formula  space group  system  method  formation energy E_f [eV]
trigonal Al2Cu  P-3m1  V_Cu (q = 0), 27-atom supercell, Al-rich conditions  MACE-MPA-0 (machine-learned potential)  0.5